Calculated properties

Formula  Case  Functional  Remark  ¹¹B→¹⁰B isotope shift of the harmonic frequency for the defect's B atom [cm-1]
GaN  pair made of Ca incorporated on the Ga sublattice and B incorporated on the Ga sublattice, charge -1, Cs symmetry, local vibrational mode: the 7th highest of 8 found about its light atoms, in a phonon gap  r²SCAN  its lab check passed, but had no case like this; the structure may be metastable in r2SCAN  4.6